amorphous InGaZnO4 (cooled at 270 K/ps), O atom (bonded to 3 In; 3.82 Å from the defect) at an O vacancy holding two H (charge 0; as two H on metals; the missing O was bonded to 2 In, 1 Ga and 1 Zn; nearest metals Ga at 1.8 Å, In at 2.2 Å, In at 2.3 Å, Zn at 2.3 Å and In at 3.6 Å) by r2SCAN meta-GGA (remark: not checked against measurements; a learned potential made the glass; with the core hole its sign may differ) → initial-state O 1s binding-energy shift (relative to its element's mean in the defect-free film) -0.61 eV, initial-state O 1s binding-energy shift (relative to the same atom without the defect) -0.01 eV